Simulation summary

Q: What does HISS give for the (010) surface of RbBi2Br7 in P-1 (9.1 Å film)?
A: The theoretical electronic band gap is 4.06 eV.